r2SCAN gives TlMg4As3 (space group P4/mmm, tetragonal) a net magnetic moment of 0.00 μB per atom.

r2SCAN predicts that RhNb2C (space group P6_3/mmc, hexagonal) has a volume of 13.9 Å³ per atom.

r2SCAN predicts that MoSi2-type AlAu2 (space group I4/mmm, tetragonal) has a density of 14.23 g/cm³, an energy above competing phases of 14 meV/atom, a cohesive energy of 3.79 eV/atom and a states at Fermi level of 0.22 per eV per atom.

r2SCAN predicts that Fe2KO4 (space group R-3, rhombohedral) has a largest atomic moment of 3.70 μB, a magnetisation of 0.10 T, a size of the spin polarisation at Fermi level of 18 % and a lead of parallel spins over the best other order of -263.6 meV per magnetic atom.